First-principles data

Q: What does r2SCAN meta-GGA give for a (001) slab of Co2PtNi8 (space group C2/m, No. 12) (thickness t = 10.7 Å)?
A: The surface energy σ is 2.68 J/m².

Q: What does r2SCAN meta-GGA give for Pu2ZnPd3 (space group R-3m, No. 166) (remark: doubtful: it includes the strain energy of another functional's geometry)?
A: The energy of mixing ΔE_mix (reference states: PuZn2 and PuPd2, both in space group Fd-3m) is -102.6 meV per atom.

Q: What does PBEsol+SOC give for an ultrathin sheet of MoTlOI4 (space group C2, No. 5) (1 monolayer) (remark: not the ground state)?
A: The ionisation energy is 5.47 eV.

Q: What does PET-OMAD-S (machine-learned potential) give for Ta2V3Mo (space group R-3m, No. 166)?
A: The bulk elastic modulus is 194 GPa.